Compound; System; Functional; Remark; Result
clean Mo(110) surface; "MoCl5 adsorbed on a full inhibitor layer of 1,3-diisopropylimidazol-2-ylidene (bound by IiPr → C9H15N2* + ½ H2; 2.0 per nm²), in-plane cell area 1.54 nm²"; r2SCAN+rVV10; "the adsorbed precursor is ionized, so this holds only at about one per cell; the reference layer relaxed to a lower form"; "shortest distance from the molecule's Cl to an inhibitor's H 2.53 Å; height of the precursor's Mo above the undisturbed layer's top heavy atom 1.6 Å; net Bader charge of the adsorbed molecule -0.90 e"
amorphous HfO2 with 6.7 OH/nm²; "reaction O-H* + HfCp(NMe2)3 → O-Hf(C5H5)(NMe2)2* + HNMe2 (HfCp(NMe2)3 = (cyclopentadienyl)tris(dimethylamido)hafnium) at a full inhibitor layer of 1,3-dimethylimidazol-2-ylidene (bound by IMe + H* → C5H9N2*; 0.8 per nm²), lateral cell area 1.19 nm², under 10 Pa of gas"; transition-state theory on HSE06-D3(BJ)//r2SCAN+rVV10; "not checked against measurements; from a constrained structure, not a true saddle; one patch of a glass that a learned potential made; the rate leaves out the wait in a deeper state, so may be far too fast; the top may be a constrained point on the way into the layer; with estimated vibrations"; "log10 of the reverse rate constant in s⁻¹ (250 °C) 0.6; log10 of the reaction probability per collision (250 °C) -1.3"
native oxide of molybdenum, modeled as amorphous MoO3 with 4.1 OH per nm²; "tricarbonyl(trimethylenemethane)ruthenium adsorbed on a full inhibitor layer of aniline (bound by aniline + OH* → C6H6N* + H2O; 2.7 per nm²), less one molecule per cell,, in-plane cell area 1.46 nm²"; rev-vdW-DF2//r2SCAN+rVV10; "not checked against measurements; one patch of a glass that a learned potential made"; molecular adsorption energy (negative if bound) -0.86 eV
amorphous Si3N4 surface with 4.3 F atoms and 4.3 NH groups per nm²; reaction N-H* + Ru(EtCp)2 → N-Ru(EtCp)* + EtCpH (Ru(EtCp)2 = bis(ethylcyclopentadienyl)ruthenium), in-plane cell area 1.16 nm²; r2SCAN+rVV10; "this method missed its lab check on barriers; its edge-sharing tetrahedra may be unusually reactive; one patch of a glass that a learned potential made; the slab has a lower form"; transition-state energy (relative to the separated reactants) 1.68 eV
clean Cu(111) surface; "reaction [C6H6N]* + Si2Cl6 → Cl* + [C6H6N]Si(SiCl3)Cl2 at a full inhibitor layer of aniline (bound by aniline → C6H6N* + ½ H2; 5.4 per nm²), less one molecule per cell,, lateral cell area 1.48 nm², under 10 Pa of gas"; transition-state theory on r2SCAN+rVV10; "not checked against measurements; a higher saddle may lie on the way; a lower path may exist; from a constrained structure, not a true saddle; the top may be a constrained point on the way into the layer; with estimated vibrations"; "log10 of the prefactor of the reaction from the adsorbed state in s⁻¹ (400 °C) 13.0; log10 of the rate constant of the reaction from the adsorbed state in s⁻¹ (400 °C) -7.2"
clean (100) surface of TiN; "reaction Mo(CO)6 → Mo(CO)5* + CO* at a full inhibitor layer of hexanethiol (bound by HexSH → C6H13S* + ½ H2; 5.6 per nm²), less one molecule per cell,, lateral cell area 1.78 nm², under 10 Pa of gas"; transition-state theory on r2SCAN+rVV10; "not checked against measurements; from a constrained structure, not a true saddle; the final products' energy is unknown; with estimated vibrations"; "log10 of the net rate per site in s⁻¹, ignoring competing reactions (150 °C) -69.5; log10 of the net rate per site in s⁻¹, ignoring competing reactions (250 °C) -56.6; log10 of the net rate per site in s⁻¹, ignoring competing reactions (350 °C) -47.8"
amorphous SiO2 with 4.1 OH/nm²; "reaction Mo(CO)6 → Mo(CO)5* + CO at a full inhibitor layer of octylphosphonic acid (bound by OctPO3H2 + OH* → PC8H18O3* + H2O; 4.1 per nm²), in-plane cell area 1.45 nm²"; r2SCAN+rVV10; "not checked against measurements; from a constrained structure, not a true saddle; one patch of a glass that a learned potential made; the slab has a lower form"; "transition-state energy (relative to the separated reactants) 5.51 eV; activation barrier (from the adsorbed state) 6.01 eV; shift of the transition-state energy by the inhibitor (inhibited less uninhibited surface, each at its best site) 5.13 eV"
hydroxylated wurtzite ZnO(0001), with 5.6 bridging OH per nm²; reaction Mo(CO)6 → MoC6O6* (in which the surface's O-H bond parts), 1.08 nm² cell; r2SCAN+rVV10; the polar slab has an unscreened field; "C-O distance at the transition state (a bond that the reaction forms) 1.87 Å; O-H distance at the transition state (a bond that the reaction breaks) 0.98 Å; lower bound on the transition state's imaginary frequency 103 cm-1; zero-point correction to the transition-state energy (relative to the separated reactants) 0.02 eV"
clean Ru(0001) surface; "reaction [C6H5O]* + Hf(NMe2)4 → NMe2* + [C6H5O]Hf(NMe2)3* (Hf(NMe2)4 = tetrakis(dimethylamido)hafnium) at a full inhibitor layer of phenol (bound by phenol → C6H5O* + ½ H2; 2.5 per nm²), less one molecule per cell,, in-plane cell area 1.57 nm²"; rev-vdW-DF2//r2SCAN+rVV10; "not checked against measurements; an unconfirmed saddle"; "transition-state energy (relative to the separated reactants) 0.06 eV; activation barrier (from the adsorbed state) 0.97 eV"
clean W(110) surface; full inhibitor layer of pinacolborane (bound by HBpin → BC6H12O2* + ½ H2), 1.48 nm² supercell, coverage of 2.7 molecules/nm²; r2SCAN+rVV10; this method missed its lab check on layers' densities and losses; mean reaction energy per molecule -1.46 eV
clean (100) surface of TiC; tetrakis(dimethylamido)hafnium adsorbed, in-plane cell area 1.21 nm²; optB88-vdW//r2SCAN+rVV10; not checked against measurements; molecular adsorption energy (negative if bound) -2.54 eV
GaN(0001) with 3/4 ML OH and 1/4 ML H2O on the top-layer Ga atoms; "reaction O-H* + Hf(NMe2)4 → O-Hf(NMe2)3* + HNMe2 (with further changes of bonds; Hf(NMe2)4 = tetrakis(dimethylamido)hafnium), in-plane cell area 1.05 nm²"; HSE06-D3(BJ)//r2SCAN+rVV10; "not checked against measurements; the polar slab has an unscreened field; the slab has a lower form"; reaction energy (from the separated reactants to the separated products, with the surface annealed) -4.27 eV